| formula | symmetry | system | method | remark | result |
|---|---|---|---|---|---|
| ordered Hf0.2Ti0.8N(110) surface | I4/mmm, No. 139 | 4.3 Å thick | DFT (r2SCAN) | doubtful | density of electronic states g(E) within roughly 0.2 eV on either side of the Fermi level 0.521 states/eV per atom |
| Ti4AgZn | P4/mmm | - | DFT (PBEsol) | without LO-TO splitting | ω_max(Γ) 287 1/cm |
| Ti3TaAl2C2 | P3m1, No. 156 | boron on the carbon site (BC) (next to 6 Ti), 12.5% B doping | DFT (r2SCAN) | - | density of electronic states g(E) within roughly 0.4 eV on either side of the Fermi level 0.377 states/eV per atom |
| BaCa5As6 | Amm2, No. 38 | - | DFT (PBEsol) | - | density of electronic states g(E) within roughly 0.4 eV on either side of the Fermi level 0.166 states/eV per atom; energy relative to the composition-weighted average of CaAs and BaAs in their P-62m forms 36.29 meV per atom |
| GaAl3SbPAs2 | Amm2, No. 38 | - | DFT (r2SCAN) | - | average volume per atom 23.7 Å³/atom |
| TaFeAs | Pnma, No. 62 | molybdenum on the tantalum site (MoTa), 1 of 8 replaced | r²SCAN+SOC | - | density of electronic states g(E) within roughly 0.4 eV on either side of the Fermi level 0.527 states/eV per atom |
| PdGa3 | Cmcm | (100) surface, 8.5 Å film | r²SCAN+SOC | doubtful: it includes the strain energy of another functional's geometry | surface formation energy 0.89 J m-2 |
| Ir2Ni5Ga | Fmmm | - | hybrid DFT (HSE06) | - | density of electronic states g(E) within roughly 0.2 eV on either side of the Fermi level 0.737 states/eV per atom |
| MgYAu2Zn2 | P-3m1 | Cd substituting for Zn, 1 in 12 | DFT (r2SCAN) | - | unit cell dimension a 4.483 Å; c 6.574 Å; mean dopant–neighbour distance over the 10 closest atoms 2.988 Å; change in average atomic volume 0.914 % |
| Zr3CN2 | P-6m2, No. 187 | neutral vacancy on the zirconium sublattice (VZr) (site 3 of 4), 36 atoms per supercell | HSE12s | - | density of electronic states g(E) within roughly 0.4 eV on either side of the Fermi level 0.246 states/eV per atom |
| GeGa2O4 | Ama2 | H substituting for O (site 1 of 3), 1 in 24 | DFT (r2SCAN) | - | energy of substitution 4.58 eV |
| Pb4Hf3TiO12 | Pm | Al substituting for Pb (site 2 of 3), 12.5% Al | optB88-vdW | - | net μ_spin per cell 1.003 μ_B; maximum spin magnetic moment on a single atom 0.736 μ_B |